MgHf2O5 [Cmcm, orthorhombic]
functional: SevenNet-0 (machine-learned potential)
bulk modulus: 141 GPa

NbIrPb [F-43m, cubic]
functional: HSE06
bulk modulus: 182 GPa

Th4N2Bi2SO [C222, orthorhombic]
functional: PBEsol
bulk modulus: 87 GPa

ordered Cd0.8Hg0.2S0.8Se0.2 [Cm, monoclinic]
functional: Stillinger-Weber (force field)
bulk modulus: 60 GPa

Ti4CrAlC2 [P-6m2, hexagonal]
functional: r2SCAN
bulk modulus: 124 GPa

Pd3Cd [P63/mmc]
functional: PBEsol
bulk modulus: 166 GPa

HgZn4STe4 [R3m]
functional: PBEsol
bulk modulus: 51 GPa

La2AsSe [I41/amd, tetragonal]
functional: PET-OMAD-S (machine-learned potential)
bulk modulus: 76 GPa

Hf3S4Te2 [C2/m, monoclinic]
functional: rVV10
bulk modulus: 29 GPa

ordered Al0.75In0.25As0.25Sb0.75 [Cm, monoclinic]
functional: MACE-MPA-0 (machine-learned potential)
bulk modulus: 51 GPa

Fe5Ge3 [Im-3m, cubic]
functional: PBEsol
bulk modulus: 230 GPa

Fe4Co7Pt3 [P4mm, tetragonal]
functional: EAM (force field)
remark: doubtful: it relaxed to a cell whose proportions differ from the given one's by over 8%
bulk modulus: 218 GPa